DFT results

- amorphous-phase Al2O3, θ(F) = 7.2 nm⁻², reaction Al(NH3)* + NH3(g) → Al(NH3)2* at a top Al atom (originally bonded to 2 O and 2 F), lateral cell area of 1.11 nm²: r²SCAN+rVV10 (remark: not checked against measurements; a state may be metastable; one patch of a glass that a learned potential made; the surface is metastable, as it has a lower form) reaction energy of the ligand's uptake -1.29 eV
- F-covered bixbyite In2O3(111) with 3.4 F atoms per nm², reaction In(acac)* + F* + Hacac(g) → In(acac)2* + HF(g) at a top In atom (originally bonded to 3 O and 3 F), lateral cell area of 1.78 nm²: r²SCAN+rVV10 (remark: not checked against measurements; a state may be metastable) reaction energy of the ligand's uptake 0.22 eV
- ScF3(100) at its fivefold site, reaction Sc(OCH3)* + F* + CH3OH(g) → Sc(OCH3)2* + HF(g) at a top Sc atom (originally bonded to 5 F), 1.62 nm² cell: rev-vdW-DF2//r²SCAN+rVV10 (remark: not checked against measurements) reaction energy of the ligand's uptake 0.54 eV
- amorphous-state AlF3, reaction AlBr2* + F* + HBr(g) → AlBr3* + HF(g) at a top Al atom (originally bonded to 5 F), lateral cell area of 1.39 nm²: HSE06-D3(BJ)//r²SCAN+rVV10 (remark: not checked against measurements; a state may be metastable; one site of one small amorphous model) reaction energy of the ligand's uptake 0.94 eV
- bare wz-ZnO(10-10), reaction Zn(SCH3)* + CH3SH(g) → Zn(SCH3)2* + H* (on O) at a top Zn atom (originally bonded to 3 O), lateral cell area of 1.34 nm²: rev-vdW-DF2//r²SCAN+rVV10 (remark: not checked against measurements; a state may be metastable) reaction energy of the ligand's uptake -1.68 eV
- (0001) facet of LaF3, reaction La(CH3)* + F* + CH4(g) → La(CH3)2* + HF(g) at a top La atom (originally bonded to 9 F), lateral cell area of 1.33 nm²: r²SCAN+rVV10 (remark: not checked against measurements) reaction energy of the ligand's uptake 3.07 eV
- amorphous-phase HfO2, θ(F) = 6.7 nm⁻², reaction HfH* + F* + H2(g) → HfH2* + HF(g) at a top Hf atom (originally bonded to 5 F and 1 O), lateral cell area of 1.19 nm²: rev-vdW-DF2//r²SCAN+rVV10 (remark: not checked against measurements; one patch of a glass that a learned potential made; the surface is metastable, as it has a lower form) reaction energy of the ligand's uptake 1.97 eV
- amorphous-state GaF3, reaction Ga* + F* + Hhfac(g) → Ga(hfac)* + HF(g) at a top Ga atom (originally bonded to 5 F), lateral cell area of 1.39 nm²: ωB97M-V//r²SCAN+rVV10 (remark: not checked against measurements; one site of one small amorphous model) reaction energy of the ligand's uptake -0.76 eV